First-principles data

We ran vdW-DF-cx on a mercury atom occupying a zinc lattice site (HgZn) (next to 4 S) in ordered ZnS0.8Se0.2 (#82) (1 out of 15) (remark: doubtful: it includes the strain energy of another functional's geometry) and found that its substitution energy is 1.15 eV.
We ran r2SCAN+rVV10 on a two-dimensional structure of CoMoS2Se2 (#8) (2 ML) and found that its density of states within about 0.2 eV of the Fermi level is 0.754 states/eV per atom.
We ran PET-OMat-S (machine-learned potential) on the neutral aluminum vacancy (VAl) (site 2 of 2) in MgAl3B8 (#47) (48 atoms per supercell, pure elements as reference) and found that its formation energy is 0.49 eV.
We ran DFT-PBEsol on the neutral hafnium vacancy (VHf) in HfIr3 (#221) (32-atom host supercell, Hf-rich regime) and found that its formation energy is 6.60 eV.
When a (100) surface slab of RhCo (thickness ≈ 8 Å, indexed as {0001} in the underlying hexagonal cell, Ni substituted for the outermost Co) is calculated with DFT-r2SCAN (remark: doubtful), the work function is 4.89 eV.
We ran DFT (LDA) on alpha-Al2O3 (#167) and found that its mean electronic relative permittivity is 3.219, its long-wavelength refractive index (mean over directions) is 1.794 and its birefringence (extraordinary less ordinary index) is -0.011. As measured, Al2O3 (R-3c) has an electronic permittivity of 3.1 (single crystal, 300 K), a refractive index of 1.76 (corundum, average value) and a size of the birefringence of 0.008 (sapphire, single crystal, at 1053 nm).
When the (11-20) surface of CuPt-ordered InAlP2 (R3m) (10.1 Å film) is calculated with DFT-PBE, the surface energy is 0.67 J/m².
When the neutral boron interstitial (B_i) in ordered Ta0.25Nb0.75C (#187) (32-atom simulation cell) is calculated with DFT-PBE, the density of states within about 0.4 eV of the Fermi level is 0.346 states/eV per atom.
We ran DFT-HSE06 on the (100) surface plane of ordered SnS0.5Se0.5 (#31) (6.2 Å thin film) and found that its electron affinity is 4.21 eV.
When Na2LiAg2F5 (#44) is calculated with SevenNet-0 (machine-learned potential), the volume is 13.6 Å³ per atom.
We ran GLLB-SC on a two-dimensional structure of GaSe (#187) (number of layers: 1) and found that its mean electron effective mass is 0.18 electron masses.
When TiO2 (#154) is calculated with SevenNet-0 (machine-learned potential), the formation energy is -3.05 eV per atom. In experiments on TiO2 (phase not stated), the formation enthalpy is -218 kcal/mol, or -3.151 eV/atom (298 K).